Computed values

scalar-relativistic LDA run on an isolated pair of neutral Sn and Ba atoms, lowest electronic state found, relative to the separate atoms (remark: not checked against measurements) finished: interaction potential at an internuclear distance of 0.8 Å = 760.7 eV, interaction potential at an internuclear distance of 0.9 Å = 483.2 eV, interaction potential at an internuclear distance of 1 Å = 309.1 eV, interaction potential at an internuclear distance of 1.1 Å = 202.9 eV, interaction potential at an internuclear distance of 1.2 Å = 137.0 eV, interaction potential at an internuclear distance of 1.3 Å = 94.39 eV
scalar-relativistic CCSD(T) run on an isolated pair of neutral Ca and Cs atoms, lowest electronic state found, relative to the separate atoms (remark: not checked against measurements) finished: interaction potential at an internuclear distance of 0.9 Å = 285.9 eV, interaction potential at an internuclear distance of 1 Å = 199.7 eV, interaction potential at an internuclear distance of 1.1 Å = 138.7 eV, interaction potential at an internuclear distance of 1.2 Å = 97.66 eV, interaction potential at an internuclear distance of 1.3 Å = 70.68 eV, interaction potential at an internuclear distance of 1.4 Å = 51.97 eV
r²SCAN+rVV10 run on amorphous Al2O3 with 7.2 OH per nm², Mo(CO)6 adsorbed on a full inhibitor layer of acetic acid (bound by AcOH + OH* → C2H3O2* + H2O; 5.4 per nm²), 1.11 nm² cell (remark: not checked against measurements; one patch of a glass that a learned potential made; the reference layer relaxed to a lower form; the slab has a lower form) finished: adsorption energy of the intact molecule, negative when bound = -0.57 eV
r2SCAN meta-GGA run on chlorine at the Σ5 [001](310) symmetrical tilt grain boundary in fcc rhodium, dopant on Rh site, 1.09 dopant atoms/nm² (remark: the solute changed the boundary's structure) finished: nearest-neighbor Cl-Rh distance (shortest) = 2.34 Å, QTAIM (Bader) atomic charge of the Cl solute = -0.44 e, normal expansion relative to the clean grain boundary = 0.02 Å
r²SCAN+rVV10 run on freestanding HfO2 membrane with (001) faces and 2 cation layers, derived from the tetragonal P42/nmc polymorph, each surface loses 2 O per 25 Å² cell and gains 2 F per O lost, hkl referred to a 3.6 × 3.6 × 5.2 Å cell (remark: not checked against measurements) finished: total energy of the corresponding bulk phase relative to the bulk m-phase (P21/c) = 127.8 meV per cation
r²SCAN+rVV10 run on zinc-blende ZnS(110), with one H2S for each top Zn, a third of them split into SH and H, band of the bend of SH bonded to three Zn (mixed with the rock of SH2 bonded to Zn; bend of SH bonded to Zn; 5 modes per cell), 1.2 nm² cell finished: participation of the named motion in the band = 57 %
r²SCAN+rVV10//rev-vdW-DF2 run on the reaction Ti(NH2)I3* → Ti(NH2)I2* + I* on N/Ti-terminated TiN(100) (remark: this method puts whole depositions too far uphill) finished: reaction energy relative to isolated adsorbed species, without coadsorbate interactions = 0.59 eV
LAK on r²SCAN geometries run on amorphous InGaZnO4 cooled from the melt at 270 K/ps, O atom (bonded to 1 In, 1 Ga and 1 Zn at 1.88 to 2.11 Å), pristine, quenched model 7 (remark: such values missed their lab check; a learned potential made the glass) finished: ¹⁷O C_Q = 5.37 MHz
transition-state theory on optB88-vdW//r²SCAN+rVV10 (no better than guessing on published processes) run on (100)-oriented Cu2O carrying 5.6 OH/nm² in bridge sites (simulating copper's native oxide) relative to an amorphous SiO2 substrate carrying 4.1 OH/nm², initial uptake of Hf(NO3)4 with no inhibitor, precursor partial pressure 10 Pa (remark: r2SCAN+rVV10 missed its lab check on sticking probabilities; first steps on ideal surfaces, not a film's selectivity; one patch of a glass that a learned potential made; the limits are for a further step that takes 1 s or no time; the slab has a lower form; this approach missed its lab check on selectivity) finished: lower bound on log₁₀(r_Cu,ox/r_SiO2) for oxidized Cu at 150 °C = 0.0, upper limit of log10 of the uptake rate on oxidized Cu over that on SiO2 at 150 °C = 1.5
RPBE//rev-vdW-DF2 run on CH2(ads) on the mixed Sc–Si termination of ScSi(010) (unit cell edges c < a < b) (remark: the same calculation in rev-vdW-DF2 missed its lab check; the program warned about an electronic state) finished: E_f (vs. CH4(g), H2(g)) = 1.54 eV
RPBE on rescaled r²SCAN geometries run on MoSi2 (#139), free-standing (110) slab, 0.68 nm thick,, 3-atomic-layer slab, ordered F adsorption on the top side at a coverage of 5.6 × 10¹⁴ atoms/cm² (remark: this method missed its lab check on elements' work functions) finished: average work function of the top and bottom surfaces = 4.76 eV
RPBE//rev-vdW-DF2 run on CH3CHO* -> CH3CO* + H* on IrSi(011) with Si termination, in the b < a < c setting finished: forward barrier Ea,fwd, referenced to the adsorbed reactant = 0.60 eV, Ea,app (from the gas-phase reactant) = -0.19 eV
HSE06-D3(BJ)//r²SCAN+rVV10 run on AlN(10-10) (clean surface), etch step *AlBr + HBr(g) → *AlBr-Br + H (on 1 N) (HBr splitting its H-Br bond; once the site has reacted with 1 HBr), cell area 0.93 nm² (remark: not checked against measurements; other bonds change too; the product isn't quite the equation's) finished: energy of reaction (infinitely separated reactants to product) = -3.20 eV
HSE06 hybrid DFT run on Si2N2O/Si(001), N atom (bonded to 3 Si at 1.72 to 1.77 Å; 3.2 Å into the amorphous Si2N2O from the interface) in a stack (remark: one small model of the interface) finished: nitrogen partial atomic charge (IAO scheme, ground state) = -1.10 e
RPBE on rev-vdW-DF2 geometries run on Bi/1H-TaS2 free-standing monolayer with one S2 double vacancy, both S atoms of a column removed (one Bi atom) (remark: not checked against measurements) finished: permeation barrier across the sheet, referenced to the landing site = 2.45 eV
rev-vdW-DF2 run on the reaction Hf(NH2)Cl* → Hf(NH2)* + Cl* on Hf/N-terminated HfN(100) (remark: this method missed its lab check; the program warned about an electronic state) finished: forward barrier Ea,fwd, referenced to the adsorbed reactant = 1.14 eV
LC-ωPBE-D3(BJ)/SMD//B3LYP-D4 with no outer waters and a literature proton hydration energy run on acid ionization of [Ga(C2H6O7P2)(OH)(H2O)3] to [Ga(C2H5O7P2)(OH)(H2O)2]⁻ and H⁺ with loss of H2O in aqueous solution, ligand, in any protonation state: 1-hydroxyethane-1,1-diphosphonate (remark: the same calculation in ωB97M-V/SMD missed its lab check; the method's mean absolute error on like measurements is 4.1 log units) finished: acidity constant pK_a at 25 °C = 1.8
r²SCAN ΔSCF on r²SCAN+rVV10 geometries run on H-covered Ru(0001) (θ = 1 ML, fcc sites), C atom (in C6H16N, which has no bond to the surface; bonded to 2 H, N and C; one of 3 alike) of reacted NEt3 (turned into C6H16N (with H from the slab, with no bond to the surface)), coverage 0.99 × 10¹⁴ cm⁻² (remark: its lab check passed, but had no case like this; other products may be lower; the hole is probably overscreened in this small cell; a charge-transfer final state, so the main line may lie higher) finished: EB(C 1s) (EF = 0, calibrated to one experimental line) = 287.79 eV
rev-vdW-DF2 run on H2* + I* → HI* + H* step on the Si-terminated (110) facet of Mo3Si finished: breaking H–H bond length in the transition state = 2.08 Å, dTS(H-I), forming bond = 1.66 Å, TS imaginary mode frequency with a frozen slab (absolute value) = 45 cm⁻¹, net Bader charge of the adsorbate at the transition state = -0.27 e, zero-point energy contribution to the forward activation barrier = -0.08 eV
r²SCAN+rVV10 run on Gd/Ta co-doped tetragonal Hf0.5Zr0.5O2 (P42/nmc) with 6.25% Gd and 6.25% Ta on the cation sites, stress-free, Hf14Zr14Gd2Ta2O64 SQS supercell, one configuration (remark: this method missed its lab check; linear only in small fields) finished: mean static dielectric constant at fixed strain = 52.6, lowest principal static dielectric constant at constant strain = 20.2, middle principal static relative permittivity at fixed strain = 63.8, maximum principal value of the clamped static dielectric tensor (constant strain) = 73.8
HISS run on O vacancy near the interface of La-doped HfO2/SiO2 on Si(001), 0.2 Å into the amorphous HfO2 from interface 2, the first interface of SiO2 with HfO2, total charge 0, reaction: the O vacancy + H2 → 2 H on its cations (remark: one path at one site in one model; the bonds that change differ from those named; not checked against measurements) finished: forward activation energy = 0.33 eV, reverse barrier = 0.77 eV, reaction energy = -0.45 eV
optB88-vdW//rev-vdW-DF2 run on the reaction MoOCl4(g) + 1/2 CH3CH(CH3)OH(g) → Mo(s) + 3/2 CO(g) + 4 HCl(g) (remark: this method missed its lab check, putting depositions too far uphill) finished: ΔE_elec of reaction = 4.04 eV, reaction free energy ΔG(T = 200 °C, pi = 1 bar for each gas) = 0.89 eV, reaction free energy ΔG(T = 300 °C, pi = 1 bar for each gas) = 0.34 eV, reaction free energy ΔG(T = 400 °C, pi = 1 bar for each gas) = -0.22 eV
r²SCAN-D4//PBE0-D3(BJ) run on gas-phase reaction Rh(CH2CHCH2)(CO)2 → Rh(CO)2 + CH2CHCH2 (remark: not checked against measurements) finished: heat of reaction, ΔH, at 298 K = 308.8 kJ mol⁻¹
r²SCAN+rVV10 run on a free-standing (201) film of 8 cation layers cut from antipolar orthorhombic (Pbca) ZrO2, indexed on a 10.1 × 5.3 × 5.1 Å cell, bare (remark: not checked against measurements; the k-mesh can miss a band edge) finished: ionization energy averaged over both surfaces = 6.08 eV, EA (average of both surfaces) = 2.04 eV, calculated energy gap (counting any surface states) = 4.0 eV